Calculated properties

MgSe$_{6}$SiY$_{2}$ (R$\bar{3}$) by DFT-PBEsol => hole effective mass (harmonic mean over directions) 0.228 m0
ordered Hf$_{0.5}$Ti$_{0.5}$O$_{2}$ (P$\bar{4}$m2) by MS2 (remark: doubtful) => hole effective mass (harmonic mean over directions) 1.214 m0
I$_{6}$In$_{2}$RbY (R3) by DFT (r2SCAN) => hole effective mass (harmonic mean over directions) 0.801 m0
Lu$_{2}$MgO$_{4}$ (Cmce) by mBEEF (remark: doubtful) => hole effective mass (harmonic mean over directions) 2.086 m0
LiIn5S4Se4 (P-42m), -2% uniaxial strain along [110] by DFT (r2SCAN) (remark: doubtful) => hole effective mass (harmonic mean over directions) 0.521 m0
Mg$_{2}$O$_{8}$P$_{2}$Sr (P$\bar{3}$) by AM05 (remark: doubtful) => hole effective mass (harmonic mean over directions) 4.044 m0
Ca$_{2}$S$_{3}$Zn (P$\bar{3}$m1) by MN15-L => hole effective mass (harmonic mean over directions) 0.647 m0
C$_{6}$H$_{22}$Br$_{4}$N$_{2}$Sn (P$\bar{1}$), P = 2 GPa by DFT (r2SCAN) (remark: doubtful) => hole effective mass (harmonic mean over directions) 2.323 m0
InGaZnO4 (R3m), +1.5% biaxial strain in the (10-10) plane by DFT-PBEsol (remark: doubtful) => hole effective mass (harmonic mean over directions) 1.000 m0
NaHSe (P21/m) by BEEF-vdW (remark: doubtful) => hole effective mass (harmonic mean over directions) 0.696 m0
MgZn5Se2Te4 (P3m1) by DFT-PBEsol => hole effective mass (harmonic mean over directions) 0.285 m0
chalcopyrite copper aluminum disulfide by mBJ => hole effective mass (harmonic mean over directions) 1.617 m0; vs observed: hole mass = 1.1 m_e (single crystal, heavy holes, topmost valence band V1, from exciton translation mass 1.0-1.3, exciton reflectivity analysis)
MgNa$_{4}$Se$_{6}$Si$_{2}$ (C2), uniaxially strained by -2% along [100] by hybrid DFT (HSE06) (remark: doubtful) => hole effective mass (harmonic mean over directions) 1.354 m0
Ba$_{3}$Nb$_{2}$O$_{9}$Sr (P$\bar{3}$m1), uniaxially strained by -1.2% along [11$\bar{2}$0] by DFT-PBEsol (remark: doubtful) => hole effective mass (harmonic mean over directions) 1.796 m0
MgO$_{4}$Sr (C2), (100) plane strained biaxially by +0.5% by WC => hole effective mass (harmonic mean over directions) 1.838 m0
CeNF (R-3m), on the lattice of ThNF by DFT (r2SCAN) => hole effective mass (harmonic mean over directions) 1.563 m0, shear modulus (VRH average) 43.19 GPa, polycrystalline Young's modulus (Hill) 105.6 GPa, elastic stiffness coefficient c$_{11}$ 142.4 GPa, elastic stiffness coefficient c$_{12}$ 46.01 GPa